DFT results

[rev-vdW-DF2] Ta(NH)Br4* decomposition to TaBr4* and NH* over the N-terminated (10-11) facet of epsilon-TaN (remark: this method puts whole depositions too far uphill): reaction energy (each species adsorbed separately) = -0.56 eV
[r2SCAN] amorphous In-Ga-Zn oxide (In:Ga:Zn = 3:1:1), O atom (bonded to 3 In; 3.34 Å from the defect) at an O vacancy holding two H (charge 0; as two H on metals; the missing O was bonded to 2 In and 2 Zn; nearest metals Zn at 1.9 Å, In at 2.2 Å, Zn at 2.5 Å, In at 2.5 Å and Zn at 3.0 Å) (remark: not checked against measurements; a learned potential made the glass; with the core hole its sign may differ): initial-state O 1s binding-energy shift (relative to its element's mean in the defect-free film) = -0.40 eV, initial-state O 1s binding-energy shift (relative to the same atom without the defect) = 0.02 eV
[PBEsol] substitutional Te at the Σ5(210)[001] symmetric tilt grain boundary in fcc Cu, coverage of 1 Te per 0.14 nm² of grain boundary, strained in tension perpendicular to the boundary at 0 K without Poisson contraction, 30-site bicrystal supercell with a smallest lateral dimension of 3.6 Å and boundaries separated by 12 Å (remark: not checked against measurements): change in the ideal tensile strength from the clean boundary's = -43.8 %
[ωB97X-D3(BJ)] product complex of the gas-phase protolysis Mo(N(CH3)2)4 + CH3OH → Mo(N(CH3)2)3(CH3O) + HN(CH3)2, multiplicity: singlet: entropy at 298 K and 1 bar relative to the separated reactants = -163.8 J/(mol K), total Hirshfeld charge on the first reactant's atoms = 0.15 e
[LAK on r2SCAN geometries] a-InZnO (In:Zn = 5:1), In atom (bonded to 5 O; to 6 O without the defect; 2.75 Å from the defect) at interstitial H (charge +1; as a hydroxyl; nearest metals Zn at 2.2 Å, In at 2.5 Å, In at 2.5 Å, Zn at 2.7 Å and In at 2.8 Å) (remark: such values missed their lab check, which had only other elements; a learned potential made the glass): quadrupole coupling C_Q of ¹¹⁵In = 251 MHz
[B2GP-PLYP-D3(BJ)//ωB97X-D3(BJ)] gas-phase reaction e + ReO3Br → ReO2Br + O⁺ + 2e (remark: not checked against measurements): thermochemical threshold energy at 0 K = 19.83 eV
[ωB97M-V/C-PCM//B3LYP-D4] aqueous cleavage of the In-O bond of In(OH)2(H2O)-OZn(OH)(H2O)2 (a cluster model of an oxide of In, Ga, Zn or Sn, such as IGZO or ITO) by HCl, explicit solvation by 3 extra waters, 1 molar etchant in preassociated form, bond from metal to entering group formed first (remark: this method missed its lab check; the metal has fewer neighbors than in many solids, so may react far more easily than its film; the metal may hold too few waters; ωB97M-V's barriers on metals are below measured ones; forms with a further bridge, which can be much lower, were left out): Gibbs energy barrier at 25 °C (largest rise from the reactants or any minimum reached first) = 35.6 kJ/mol, log10 of the Eyring rate per bond in s⁻¹ (25 °C, 1 mol/L of preassociated etchant) = 6.6
[rev-vdW-DF2] reaction WH2Cp2* → WH2(cyclo[CCHCHCHCH])(Cp)* + H* on W(110) (remark: this method puts whole depositions too far uphill): reaction energy (each species adsorbed separately) = -0.81 eV
[PBE0-D3(BJ)/SMD//B3LYP-D4] the aqueous reaction Si(OH)3(SiH2CH3) + H2O → SiH3(CH3) + Si(OH)4, undissociated molecules at 1 mol/L in pure water, no explicit solvent (remark: checked against only a few measurements): Gibbs energy of reaction at 25 °C = -113.4 kJ/mol
[r2SCAN ΔSCF] amorphous InGaZnO4 quenched at 270 K/ps, O atom (neighbours Zn at 1.92 Å (which has 3 O), Zn at 1.95 Å (4 O), Zn at 2.05 Å (5 O), In at 2.16 Å (6 O); 2.74 Å from the defect) at interstitial H (charge -1; as H on metal; nearest metals Zn at 1.7 Å, In at 1.8 Å, Ga at 2.5 Å, Zn at 3.3 Å and Zn at 3.3 Å) (remark: not checked against measurements; a learned potential made the glass; usually not the lowest form at this charge; without the cell's charged background, about 0.2 eV higher per unit of positive charge): core-level O 1s binding-energy shift (relative to its element's mean in the defect-free film) = -0.22 eV
[RPBE//rev-vdW-DF2] AlClI3 on the mixed aluminum/rhodium-terminated RhAl (110) surface (remark: the same calculation in rev-vdW-DF2 missed its lab check; some starts fell apart, so it may be short-lived): formation energy (against Al(s), HCl(g), HI(g) and H2(g)) = -4.88 eV
[ωB97M-V//r2SCAN+rVV10] amorphous Al2O3 with 7.2 OH/nm², reaction [C6H6N]* + Ru(tmm)(CO)3 → [C6H6N]Ru(tmm)(CO)2* + CO (Ru(tmm)(CO)3 = tricarbonyl(trimethylenemethane)ruthenium) at a full inhibitor layer of aniline (bound by aniline + OH* → C6H6N* + H2O; 4.5 per nm²), less one molecule per cell,, in-plane cell area 1.11 nm² (remark: not checked against measurements; one patch of a glass that a learned potential made; the slab has a lower form): reaction energy (from the separated reactants to the adsorbed products) = 0.51 eV, reaction energy (from the separated reactants to the separated products) = 0.67 eV